TaSiC2 [P63mc] | PBEsol | density of states within about 0.4 eV of the Fermi energy: 0.355 states/eV per atom
NbNiSi [F-43m, cubic] | PBEsol | density of states within about 0.2 eV of the Fermi energy: 0.947 states/eV per atom | average Fermi velocity: 3.080 10⁵ m/s
TlGaSeTe [R3m, rhombohedral], Bi_Te defect, 1 out of 7 | PBEsol+D3 (remark: doubtful: it includes the strain energy of another functional's geometry) | energy of substitution: 0.8 eV
zinc-blende InP [F-43m], Ge substituting for In, 1 in 27 | PBEsol (remark: doubtful) | energy of substitution: 0.9 eV
δ-Pd2Al3(0001) surface [P-3m1, trigonal], 15.7 Å slab | LDA | density of states within about 0.2 eV of the Fermi energy: 0.238 states/eV per atom
ZrCuSn2 [P4/nmm], (100) surface, 4.1 Å film | PET-OMat-S (machine-learned potential) | specific surface energy: 0.9 J m⁻²
LuF3 [P-3m1] | r2SCAN | calculated max. energy gap near EF: 8.173 eV | calculated energy gap between occupied and unoccupied states: 8.173 eV
tetragonal molybdenum disilicide(001) surface, 11.7 Å slab | LDA | density of states within about 0.2 eV of the Fermi energy: 0.347 states/eV per atom
Ga4Al2As5N [Pm, monoclinic], Sn_Ga defect (site 2 of 4), 1 out of 8 | r2SCAN | calculated energy gap between occupied and unoccupied states: 0.000 eV
PbSnSe2(100) surface [P4/nmm, tetragonal], 6.5 Å slab | r2SCAN | electron affinity χ: 4.0 eV
4H-silver(0001) surface [P63/mmc, hexagonal], 4.7 Å slab | EAM (force field) | specific surface energy: 0.6 J m⁻² [measured: Ag (Fm-3m): mean surface energy 1.12 J/m² (polycrystal)]
ordered Mg2Ge0.5Si0.5O4 [I-4, tetragonal], V_Mg[0] defect, 28 atoms per supercell | vdW-DF-C09 | total magnetization of the cell: 2 μ_B | max. atomic spin moment ms: 0.340 μ_B